DFT results

Q: What does PBEsol give for the (11-20) surface of trigonal Sr₂CN₂F₂ (P-3m1) (thickness t = 8.0 Å)?
A: The calculated energy gap is 3.0 eV.

Q: What does r²SCAN+rVV10 give for the (110) surface of tetragonal Fe₂Al (I4₁/amd) (thickness t = 6.3 Å)?
A: The calculated energy gap is 0.0 eV.

Task: estimate the HISS result for the (110) surface of Ta8Ru (I4/mmm) (13.8 Å film).
Answer: calculated energy gap 0.0 eV

Q: What does GW (G₀W₀@r²SCAN) give for orthorhombic Ag₂GeSeTe₂ (Cmc2₁)?
A: The calculated energy gap is 0.6 eV.

Task: estimate the HSE06 result for the (010) surface of orthorhombic Co₅NiGa₆ (Cmmm) (thickness t = 12.0 Å).
Answer: calculated energy gap 0.0 eV

Task: estimate the HISS result for the (001) surface of tetragonal SrPt₂Zn₄ (P4₂/mnm) (thickness t = 10.3 Å).
Answer: calculated energy gap 0.0 eV

Task: estimate the PBEsol result for the (110) surface of monoclinic BaMg₃Ga₂ (C2/m) (thickness t = 8.8 Å).
Answer: calculated energy gap 0.0 eV

Q: What does r²SCAN+SOC give for monoclinic Ti₄Mo₃ (C2/m)?
A: The calculated energy gap is 0.0 eV.